Simulation summary

Formula	Space group	Case	Functional	Remark	Result
NiBiSe	-	slab cut parallel to the (001) plane, roughly 9 Å in thickness, outermost Bi sites occupied by As	DFT (LDA)	-	DOS within ~0.2 eV of E_F 0.557 states/eV per atom
ordered Sc0.4In0.2Al0.4N	I4mm	Zr_Sc (site 2 of 2), sublattice concentration 1/10	DFT-HSE06	doubtful	net spin magnetization integrated over the cell 0.000 μ_B; highest spin magnetic moment among all atomic sites 0.000 μ_B
Cu2ZnSiSSe3	Cm	-	r2SCAN+rVV10	-	direction-averaged hole mass m_h (harmonic mean) 0.388 m_e
ilmenite-type magnesium metasilicate	-	Re_Mg, sublattice concentration 1/14	AK13	doubtful: differences from other cells or methods may come from unequal k-meshes, smearings or other settings	highest spin magnetic moment among all atomic sites 0.911 μ_B
CuAlSeTe	I2_12_12_1	-	DFT-HSE06	-	calculated width of the largest electronic gap close to E_F 1.835 eV; calculated HOMO-LUMO energy gap ΔE_HL 1.835 eV
ordered Hf0.5Zr0.5AsS	Imm2	-	optB88-vdW	-	calculated VBM–CBM gap 0.00 eV
In4GaAlN6	R3	O_N (next to 4 In), sublattice concentration 1/12	DFT-r2SCAN	-	lattice parameter a 5.902 Å; lattice parameter c 16.71 Å; average distance from the dopant site to its 4 nearest neighbors 2.163 Å; volume change per atom 0.757 %
ordered Hf0.5Ti0.5NbO4	Cmm2	(0 1 0) surface, thickness t = 10.1 Å	r2SCAN+D3(BJ)	-	E_vac − E_CBM 3.95 eV
HfTi2Al2	P4/mbm	-	DFT-r2SCAN	-	DOS within ~0.2 eV of E_F 0.953 states/eV per atom
NbMoC2	P-62m	-	DFT-PBEsol	-	v_L (polycrystal) 8.136 km s⁻¹; transverse acoustic velocity v_T in polycrystalline form 4.466 km s⁻¹; Debye characteristic temperature from elastic data 672.2 K
HfZr2Ru3Ge2Si	Amm2	-	MACE-MPA-0 (machine-learned potential)	-	G_H 88.23 GPa; Hill Young's modulus E_H 232.1 GPa; highest zone-center phonon frequency of the computed cell 386.5 1/cm; ν (Hill average) 0.315; v_L (polycrystal) 5.872 km s⁻¹; transverse acoustic velocity v_T in polycrystalline form 3.049 km s⁻¹
Li2ZnSi	F-43m	-	SevenNet-l3i5 (machine-learned potential)	-	formation energy from the elements -0.25 eV/atom
YScS3	Cmcm	-	DFT (LDA)	-	cell volume per atom 19.4 Å³ per atom
Ca2Mg3Y	P4/mmm	(110) surface, 8.1 Å film	DFT-PBEsol	-	calculated VBM–CBM gap 0.00 eV
lithium orthoniobate	Pmn2_1	O_i^{0}, 32-site supercell, all Δμ = 0 relative to the elemental phases	r2SCAN+D3(BJ)	-	defect formation energy 1.19 eV
LaNi2In	Pmma	Pb_In, sublattice concentration 1/8	AM05	-	DOS within ~0.4 eV of E_F 0.683 states/eV per atom